Computed values

When Na2Cr2TiSe6 in C2/m is calculated with HSE06, the theoretical E_g is 1.1 eV.